Calculated properties

Q: What does ωB97M-V/C-PCM//B3LYP-D4 give for aqueous-phase Si–O bond scission by HF + H$_{3}$O⁺ in the SiO$_{2}$ model cluster Si(OSiH$_{3}$)$_{2}$(OH)-OH (microsolvated by 3 additional H2O, c(preassociated etchant) = 1 mol/L, associative path) (remark: this method missed its lab check; the change with temperature is unreliable)?
A: The base-10 logarithm of the per-bond Eyring rate in s⁻¹ at 80 °C and a pre-associated etchant concentration of 1 mol L⁻¹ is -0.5.